According to G0W0 from r2SCAN (with r2SCAN's spin-orbit coupling added), CsRbBr5Cl (space group R3m, rhombohedral) has a computed spin-orbit-corrected G0W0 minimum direct gap of 4.61 eV and a computed energy difference between the lowest direct and fundamental quasiparticle gaps (G₀W₀ including spin–orbit coupling) of 0.24 eV.
At the G0W0 from r2SCAN (with r2SCAN's spin-orbit coupling added) level, BaPb3F12 (space group Cm, monoclinic) shows a computed spin-orbit-corrected G0W0 minimum direct gap of 5.07 eV and a computed energy difference between the lowest direct and fundamental quasiparticle gaps (G₀W₀ including spin–orbit coupling) of 0.05 eV.
At the G0W0 from r2SCAN (with r2SCAN's spin-orbit coupling added) level, BST 50/50 (BaSrTi2O6) (space group R3m, rhombohedral) shows a computed spin-orbit-corrected G0W0 minimum direct gap of 4.01 eV and a computed energy difference between the lowest direct and fundamental quasiparticle gaps (G₀W₀ including spin–orbit coupling) of 0.00 eV.
According to G0W0 from r2SCAN (with r2SCAN's spin-orbit coupling added), Si4Se3 (space group R-3, rhombohedral) has a computed spin-orbit-corrected G0W0 minimum direct gap of 2.16 eV and a computed energy difference between the lowest direct and fundamental quasiparticle gaps (G₀W₀ including spin–orbit coupling) of 0.08 eV.
At the G0W0 from r2SCAN (with r2SCAN's spin-orbit coupling added) level, Na6PbO5 (space group I4mm) shows a computed spin-orbit-corrected G0W0 minimum direct gap of 3.57 eV and a computed energy difference between the lowest direct and fundamental quasiparticle gaps (G₀W₀ including spin–orbit coupling) of 0.20 eV.
According to G0W0 from r2SCAN (with r2SCAN's spin-orbit coupling added), KNaSb2S4 (space group P-1, triclinic) has a computed spin-orbit-corrected G0W0 minimum direct gap of 2.24 eV and a computed energy difference between the lowest direct and fundamental quasiparticle gaps (G₀W₀ including spin–orbit coupling) of 0.00 eV.
At the G0W0 from r2SCAN (with r2SCAN's spin-orbit coupling added) level, CsBiO2 (space group C2/c, monoclinic) shows a computed spin-orbit-corrected G0W0 minimum direct gap of 3.98 eV and a computed energy difference between the lowest direct and fundamental quasiparticle gaps (G₀W₀ including spin–orbit coupling) of 0.02 eV.
At the G0W0 from r2SCAN (with r2SCAN's spin-orbit coupling added) level, Li3YBi2Se2S4 (space group C2/m) shows a computed spin-orbit-corrected G0W0 minimum direct gap of 2.25 eV and a computed energy difference between the lowest direct and fundamental quasiparticle gaps (G₀W₀ including spin–orbit coupling) of 0.20 eV.
At the G0W0 from r2SCAN (with r2SCAN's spin-orbit coupling added) level, bismuth thiochloride (BiSCl) (space group P3m1, trigonal) shows a computed spin-orbit-corrected G0W0 minimum direct gap of 1.88 eV and a computed energy difference between the lowest direct and fundamental quasiparticle gaps (G₀W₀ including spin–orbit coupling) of 0.02 eV.
According to G0W0 from r2SCAN (with r2SCAN's spin-orbit coupling added), Ag2TeI6 (space group P-31m, trigonal) has a computed spin-orbit-corrected G0W0 minimum direct gap of 1.71 eV and a computed energy difference between the lowest direct and fundamental quasiparticle gaps (G₀W₀ including spin–orbit coupling) of 0.00 eV.
According to G0W0 from r2SCAN (with r2SCAN's spin-orbit coupling added), AgPbF3 (space group R3c) has a computed spin-orbit-corrected G0W0 minimum direct gap of 5.12 eV and a computed energy difference between the lowest direct and fundamental quasiparticle gaps (G₀W₀ including spin–orbit coupling) of 0.21 eV.
At the G0W0 from r2SCAN (with r2SCAN's spin-orbit coupling added) level, trizinc diborate (Zn3(BO3)2) (space group Pnnm, orthorhombic) shows a computed spin-orbit-corrected G0W0 minimum direct gap of 5.57 eV and a computed energy difference between the lowest direct and fundamental quasiparticle gaps (G₀W₀ including spin–orbit coupling) of 0.00 eV.